Calculated properties

compound	case	theory	remark	result
thermal ALD of CoAl on Al/Co-terminated CoAl(110) from CoCp2, then Al(N(CH3)2)3, then H2	doses: 10 Pa for 2 s then 100 Pa for 10 s then 100 Pa for 10 s, with 5 s purges	a mean-field microkinetic model on r2SCAN+rVV10//rev-vdW-DF2 (worse than guessing on published processes)	this model missed its lab check; the model has no sink for the precursor's carbon, so any that stays limits growth; the slab's lower magnetic state isn't used; self-limited growth, off the film's composition	net Al loading per cycle at T = 400 °C 0.24 atoms/nm²
thermal ALD of NiAl on Al/Ni-terminated NiAl(110) from Ni(dmap)2, then AlCl3, then H2	doses: 10 Pa for 2 s then 100 Pa for 10 s then 100 Pa for 10 s, with 5 s purges, dmap: 1-dimethylamino-2-propoxide	a mean-field microkinetic model on optB88-vdW//rev-vdW-DF2 (worse than guessing on published processes)	this model missed its lab check; growth from the precursor alone may be false; the model has no sink for the precursor's carbon, so any that stays limits growth; saturation is unsure, as dense layers rebuild the surface; unlimited, CVD-like growth from an endless supply of gas, off the film's composition, with solid C favoured	net Al loading per cycle at T = 200 °C 0.015 atoms/nm²; net Ni loading per cycle at T = 200 °C 4.9 atoms/nm²
thermal ALD of ZrAl3 on Al-terminated D023-ZrAl3(110) from ZrBr4, then Al(N(CH3)2)3, then H2	doses: 10 Pa for 2 s then 100 Pa for 10 s then 100 Pa for 10 s, with 5 s purges	a mean-field microkinetic model on RPBE//rev-vdW-DF2 (worse than guessing on published processes)	this model missed its lab check; saturation is unsure, as dense layers rebuild the surface; no growth of ZrAl3, with solid ZrN favoured; that may be false, as this functional puts deposition too far uphill	net Al loading per cycle at T = 100 °C -0.018 atoms/nm²; net Zr loading per cycle at T = 100 °C 0.016 atoms/nm²
thermal ALD of CuAl on Al/Cu-terminated η2-CuAl(001) (axes b < c < a) from [Cu(Me-amd)]2, then Al(CH3)3, then H2	doses: 10 Pa for 2 s then 100 Pa for 10 s then 100 Pa for 10 s, with 5 s purges, Me-amd: N,N'-dimethylacetamidinate	a mean-field microkinetic model on optB88-vdW//rev-vdW-DF2 (worse than guessing on published processes)	this model missed its lab check; growth from the precursor alone may be false; the precursor already loosens a ligand as it lands; the model has no sink for the precursor's carbon, so any that stays limits growth; saturation is unsure, as dense layers rebuild the surface; self-limited growth, off the film's composition, with solid C favoured; growth that counts as self-limited may still rise with the dose	net Al loading per cycle at T = 300 °C 0.87 atoms/nm²; net Cu loading per cycle at T = 300 °C 2.4 atoms/nm²
thermal ALD cycle NiCl2 → purge → AlCl3 → purge → H2 → purge for Ni2Al3 on the Al-terminated (10-11) surface of Ni2Al3	doses: 10 Pa for 2 s then 100 Pa for 10 s then 100 Pa for 10 s, with 5 s purges	a mean-field microkinetic model on optB88-vdW//rev-vdW-DF2 (worse than guessing on published processes)	this model missed its lab check; growth may be false or begin too cold, as the functionals may put it too far downhill; growth from the precursor alone may be false; no growth of Ni2Al3	net Al loading per cycle at T = 100 °C 0.00 atoms/nm²; net Ni loading per cycle at T = 100 °C 0.00 atoms/nm²
thermal ALD of CuAl2 on Al/Cu-terminated θ-CuAl2(101) from Cu(acac)2, then AlCl3, then H2	doses: 10 Pa for 2 s then 100 Pa for 10 s then 100 Pa for 10 s, with 5 s purges, acac: acetylacetonate	a mean-field microkinetic model on optB88-vdW//rev-vdW-DF2 (worse than guessing on published processes)	this model missed its lab check; growth from the precursor alone may be false; the precursor already loosens a ligand as it lands; the model has no sink for the precursor's carbon, so any that stays limits growth; some by-products' volatility is assumed; saturation is unsure, as dense layers rebuild the surface; no growth of CuAl2; that may be false, as this functional puts deposition too far uphill	net Al loading per cycle at T = 400 °C 0.00 atoms/nm²; net Cu loading per cycle at T = 400 °C 0.00 atoms/nm²